At the r2SCAN on r2SCAN+rVV10 geometries level, a free-standing (-111) slab of monoclinic (P21/c) ZrO2 with 6 cation layers (2 × 1 lateral supercell, no passivation, Y_Zr ×2 and V_O ×1 per 89 Å² cell, dopants in the mid-slab layers) (remark: not checked against measurements) shows a solution energy (taking up bixbyite Y2O3 and giving off monoclinic ZrO2) of 0.725 eV per Y and a magnitude of the change on doping in the vacuum-level step of 0.14 eV.

According to one-shot HSE06 on r2SCAN+rVV10 orbitals and geometries, a vacuum-separated Hf0.5Zr0.5O2 (101) slab containing 6 cation planes and constructed from the tetragonal structure (space group P42/nmc) (indexed on a 3.6 × 3.6 × 5.2 Å cell, Hf and Zr in alternate planes, 1×2 cell, bare, doped with 2 Y for Hf and 1 O vacancy per 90 Å² cell, dopants in the second cation layer at the face with the lower vacuum level before doping) (remark: not checked against measurements) has a solution energy (taking up bixbyite Y2O3 and giving off monoclinic HfO2) of -0.730 eV per Y.

According to one-shot HSE06 on r2SCAN+rVV10 orbitals and geometries, a Pca2_1 HfO2 (111) slab in vacuum (6 cation layers) (P ∥ c, 1 × (OH⁻ at +P, H⁺ at −P), 2 Y_Hf + 1 V_O per 45 Å² cell, dopants mid-film) (remark: not checked against measurements) has a solution energy (taking up bixbyite Y2O3 and giving off monoclinic HfO2) of 0.320 eV per Y.